{"compound": "CuClI", "space_group": "P-1, no. 2", "method": "rev-vdW-DF2", "energy of formation [eV per atom]": -0.54}